DFT results

crystal; space group; system; method; adsorption energy of CO in the RPA [eV]
NiIr2Ge6; Immm; (101) surface, sites: 2; RPA, on RPBE's structures; -0.63
(001) HfIr5Ga2 surface; P4/mmm, no. 123; -; RPA, on RPBE's structures; -0.71
(110) Ba2PdGe2Si surface; Pmm2, no. 25; sites: 2; RPA, on RPBE's structures; -0.72
Ni3InSnS2; R-3m; (0001) surface, sites: 2; RPA, on RPBE's structures; -0.18